Calculated properties

polar Pca2₁ phase of HfO2 with 6.25 cat.% Ca and compensating vacancies on 3.12% of O sites, (111) film, 0% biaxial strain, one Hf30Ca2O62 SQS by r2SCAN+rVV10 → mean displacement of the anions along the polar axis from the cubic fluorite positions 0.266 Å
polar Pca2₁ phase of ZrO2 with 6.25 cat.% Sr and compensating vacancies on 3.12% of O sites, (111) film, -2% biaxial strain, one Zr30Sr2O62 SQS by r2SCAN+rVV10 → mean displacement of the anions along the polar axis from the cubic fluorite positions 0.267 Å